| Formula | Case | Theory | Mean W–C bond distance [Å] | Closest intermolecular C···C contact [Å] | Closest intermolecular C···H contact [Å] | Closest intermolecular O···C contact [Å] |
|---|---|---|---|---|---|---|
| solid W(C7H7O2)(allyl)(CO)2 (C7H7O2 has SMILES COC([O-])=C1C=CC=C1) | hypothetical C2/c molecular crystal with 4 formula units in the primitive cell, packing taken from the Mo analog | rev-vdW-DF2 | 2.260 | 3.28 | 2.72 | 3.04 |